First-principles data

Mg3RhAg2 (P-3m1), (10-10) surface, 11.8 Å film; r2SCAN; average nearest-neighbor distance: 2.683 Å; extent of the slab's atomic coordinates along the surface normal: 10.58 Å; shortest nearest-neighbor distance: 2.518 Å
BrCl₃Rb₄ (I4/mmm), substitutional K on the Rb site (next to 2 Br and 4 Cl), 1 in every 16 substituted; HSE06; substitution energy E_sub: 0.01 eV